## amorphous In-Ga-Zn oxide (In:Ga:Zn = 2:1:3), In atom (neighbours O at 2.11, 2.12, 2.13, 2.13, 2.33 and 2.35 Å; nearest metal Ga at 3.06 Å; 3.94 Å from the defect) at interstitial H (charge 0; as H on metal; nearest metals Zn at 1.6 Å, Zn at 1.7 Å, Zn at 1.9 Å, Zn at 3.2 Å and Zn at 3.2 Å)
HSE06 on r2SCAN geometries results
remark: a learned potential made the glass; the structure isn't a minimum in HSE06; this form is never the stable one in HSE06
l = 0 component of the spin population in the atom's PAW augmentation sphere: -0.003 electrons
on-site p spin magnetisation within the PAW radius: 0.001 electrons
d spin density integrated over the atom's PAW sphere: 0.004 electrons

## the aqueous cleavage of the Si-N bond of Si(NH2)3-NHSiH3 (a cluster model of silicon nitride) by HF with acetic acid, 3 further explicit waters, etchant at 1 mol/L, its parts already together, associative path
r2SCAN-D4/SMD//B3LYP-D4 results
remark: this method missed its lab check
ΔGRC relative to isolated reactants (T = 25 °C): -19.2 kJ/mol
Gibbs energy of activation Δ‡G for TS1 measured from the isolated reactants (formation of the Si-F bond, 25 °C): -3.8 kJ/mol
relative Gibbs energy of intermediate 1 (adduct, 25 °C, separated reactants = 0): -61.9 kJ/mol
G(TS2) − G(separated reactants) for H transfer at 25 °C: -47.5 kJ/mol
second-intermediate free energy referenced to the free reactants (adduct, 25 °C): -54.0 kJ/mol
G_rel of the 3rd TS (Si-N bond-breaking step, T = 25 °C, zero at isolated reactants): -30.6 kJ/mol

## amorphous phase of In-Ga-Zn-O with 5:1:6 cation stoichiometry, Zn atom (bonded to 4 O; to 5 O without the defect; 2.58 Å from the defect) at an O vacancy (charge 0; the missing O was bonded to 1 In and 3 Zn; nearest metals In at 1.5 Å, Zn at 1.8 Å, Zn at 1.9 Å, Zn at 2.6 Å and Zn at 3.0 Å)
r2SCAN meta-GGA results
remark: not checked against measurements; a learned potential made the glass; with the core hole its sign may differ
initial-state ΔBE(Zn 1s) vs. the Zn mean in the defect-free film: 0.47 eV
change in the atom's initial-state Zn 1s binding energy on introducing the defect: 0.25 eV

## elementary step *AlH(N(CH3)2) → *Al(N(CH3)2) + *H on the Al/Ir termination of IrAl(110)
harmonic transition-state theory on r2SCAN+rVV10//rev-vdW-DF2 results
remark: the same calculation in rev-vdW-DF2 missed its lab check on barriers; a bond is so stretched that an adsorbate may be little more than its pieces
log10(kf/s⁻¹) at 200 °C: 11.9
log10(kf/s⁻¹) at 300 °C: 12.2
log10(kf/s⁻¹) at 400 °C: 12.4

## H at an interstitial site in amorphous Ga-Zn oxide (Ga:Zn = 1:5 at. ratio), 150-atom model no. 1, EF = E_CBM, chemical potential from ½H2
DD-PBE0 results
remark: a learned potential made the glass; not checked against measurements
E_f at the most stable site (q = +1): -0.46 eV
lowest formation energy over sites at charge -1, considering only hydride configurations at -1: -0.45 eV

## gas-phase dissociation SiMe2(OiPr) → SiMe2 + OiPr
ωB97M-V//ωB97X-D3(BJ) results
remark: not checked against measurements
bond cleavage energy at 0 K: 3.68 eV

## Si(110) surface with all other surface sites capped by H, reaction Cl* + H* → HCl(g) (recombinative desorption) at two bonded surface atoms (Si-Cl and Ge-H), surface supercell of 1.25 nm²
transition-state theory on RPBE//r2SCAN+rVV10 results
remark: r2SCAN+rVV10 missed its lab check on barriers; the products lie above the transition state
log k (base 10, s⁻¹), 400 °C: -2.4
log k (base 10, s⁻¹), 600 °C: 1.3
log k (base 10, s⁻¹), 800 °C: 3.6
log k (base 10, s⁻¹), 1000 °C: 5.1

## Br–Zr pair (neutral atoms, isolated), lowest-energy electronic solution found
scalar-relativistic r2SCAN results
excitation energy from the lowest to the next electron configuration found at 0.3 Å: 0.56 eV
excitation energy from the lowest to the next electron configuration found at 0.45 Å: 0.04 eV
excitation energy from the lowest to the next electron configuration found at 0.5 Å: 0.26 eV
excitation energy from the lowest to the next electron configuration found at 1 Å: 0.97 eV
excitation energy from the lowest to the next electron configuration found at 1.1 Å: 0.11 eV
excitation energy from the lowest to the next electron configuration found at 1.2 Å: 0.02 eV

## bromellite (beryllium monoxide), silicon-on-beryllium substitution, uncharged defects, mean over crystal directions
PBEsol (partly with r2SCAN force constants) + T-matrix and Boltzmann transport results
remark: the same calculation in r2SCAN missed its lab check; rough, as a distortion around the defect is nearly unstable
κL at 300 K with 1 × 10¹⁷ defects/cm³: 370 W/mK
κph (T = 300 K, n_def = 1 × 10¹⁸ cm⁻³): 361 W/mK
300 K lattice thermal conductivity at a defect density of 1E19 cm-3: 295 W/mK
lattice thermal conductivity (LTC) with 1 × 10^20 defects/cm^3 at T = 300 K: 123 W/mK
κL at 300 K with 1 × 10²¹ defects/cm³: 28.0 W/mK

## Ruddlesden-Popper Sr3Ti2O7 with 4 Ca for Sr in 2 formula units, lowest arrangement found, stress-free, space group Cmc21, the ideal Ruddlesden-Popper cell's axes a ≤ b
DFT (PBEsol) results
remark: not checked against measurements
unit cell parameter a: 3.876 Å
b-axis lattice constant: 3.876 Å
c: 19.277 Å
volume per formula unit: 144.76 Å^3
mean angle subtended at a shared anion by adjacent octahedral cations: 165.8 °
max(abs(α − 90°), abs(β − 90°), abs(γ − 90°)): 0.5 °

## Ne–Cu pair (neutral atoms, isolated), lowest-energy electronic solution found
scalar-relativistic r2SCAN results
excitation energy from the lowest to the next electron configuration found at 0.15 Å: 0.87 eV
excitation energy from the lowest to the next electron configuration found at 0.7 Å: 0.40 eV
excitation energy from the lowest to the next electron configuration found at 0.8 Å: 0.07 eV
excitation energy from the lowest to the next electron configuration found at 0.9 Å: 0.70 eV

## beta-trisilicon tetranitride, silicon-site vacancy adjacent to a carbon-on-silicon substitution, charge -4, C1 symmetry, local vibrational mode: the highest of 2 found about its light atoms, mainly a stretch of N-C
RPBE at r2SCAN's lattice results
remark: the structure may be metastable in r2SCAN; further local modes may be missing
harm. freq.: 1677 cm^-1

## charge-compensated Sc-doped tetragonal HfO2 (P42/nmc) with Sc on 6.25% of cation sites and vacancies on 1.56% of O sites, film constrained in plane to the (001) net of the polar phase, biaxially strained by -1%, own lowest-energy orientation, alloy modeled by one Hf30Sc2O63 SQS
DFT (PBEsol) results
remark: not checked against measurements
shortest cell edge in the pseudocubic setting: 4.967 Å
median of the three pseudocubic lattice parameters: 5.062 Å
largest pseudocubic lattice parameter: 5.169 Å

## gaseous SnH2Me2⁻, doublet, anion of: dihydridodimethyltin
ωB97X-D3(BJ) results
remark: the ion is at best metastable
minimum center–ligand bond length r(Sn–H): 1.766 Å
longest centre–ligand distance r_max(Sn–H): 1.886 Å
minimum center–ligand bond length r(Sn–C): 2.200 Å
longest centre–ligand distance r_max(Sn–C): 2.306 Å
carbon–tin–carbon angle: 93 °
minimum C-Sn-H angle: 94 °

## bare NiAl(110), surface Al atom (bonded to 6 Ni and 2 Al, and to O of the adsorbate; 0.2 Å above the adsorbate-free surface's top heavy atom) beside intact adsorbed iPrOH, coverage 1.08 per nm²
r2SCAN ΔSCF on r2SCAN+rVV10 geometries results
remark: its lab check passed, but had no case like this; its calibration, in a metal, may not carry over
Al 2p3/2 core-electron binding energy (CEBE) from EF on a scale anchored to one measured line: 72.84 eV

## rutile TiO2 with 5 Ge for Ti in 8 formula units, one quasi-random cell, stress-free, space group Immm, the ideal rutile cell's axes a ≤ b
DFT-LDA results
remark: not checked against measurements
unit cell parameter a: 4.450 Å
b-axis lattice constant: 4.450 Å
c: 2.894 Å
volume per formula unit: 28.65 Å^3
max(abs(α − 90°), abs(β − 90°), abs(γ − 90°)): 0.1 °